Simulation summary

reduced-density amorphous InGaZnO4 (ρ = 4.75 g cm⁻³), O atom (bonded to 3 In; 3.38 Å from the defect) at interstitial H (charge +1; as a hydroxyl; nearest metals In at 2.7 Å, In at 2.8 Å, Zn at 2.9 Å, In at 3.2 Å and In at 3.6 Å) by DFT-r2SCAN (remark: such values missed their lab check; a learned potential made the glass; includes a lasting rearrangement of the glass; the sign means little, as η is near 1) => ¹⁷O NMR quadrupolar coupling parameter C_Q -3.88 MHz, quadrupolar asymmetry parameter η_Q 0.97